hexagonal LiYSi (space group P-62m, hexagonal); PBE; volume 20.0 Å³ per atom